formula; space group; functional; result
AgCeTeSe; R-3m; r2SCAN+rVV10; "hole mass (in the ab plane) 13 m_e; hole mass (along c) 18 m_e"
HfSnSe3; Pnma; r2SCAN+rVV10; "hole mass (along a) 0.38 m_e; hole mass (along b) 0.67 m_e; hole mass (along c) 1.6 m_e"